When a Zn_Si center in zincblende Si0.5Ge0.5 (an ordered alloy, charge -1, spin 1/2, about Cs symmetry, nucleus: Zn with 4 Ge at 2.38 to 2.50 Å, part of the defect, 2.5 Å from the atom with the most spin) is calculated with HSE (remark: probably depends on the cell's size; the isotropic part lacks core polarization), the smallest-magnitude principal value of the ⁶⁷Zn hyperfine tensor is 3.60 MHz, the intermediate-magnitude principal value of the ⁶⁷Zn hyperfine tensor is -19.5 MHz and the principal component of A(⁶⁷Zn) with the largest absolute value is -20.0 MHz.
We ran HSE on the Fe_Ga–Zn_Ga center in beta-gallia (charge 0, spin 2, on the Ga site with 4 O at a mean 1.84 Å and the Ga site with 6 O at a mean 2.00 Å, about C1 symmetry, nucleus: Zn with 4 O at 1.90 to 2.03 Å, part of the defect, 3.37 Å from the atom with the most spin) (remark: the isotropic part lacks core polarization) and found that its smallest-magnitude principal value of the ⁶⁷Zn hyperfine tensor is 1.21 MHz, its intermediate-magnitude principal value of the ⁶⁷Zn hyperfine tensor is 1.40 MHz and its principal component of A(⁶⁷Zn) with the largest absolute value is 2.05 MHz.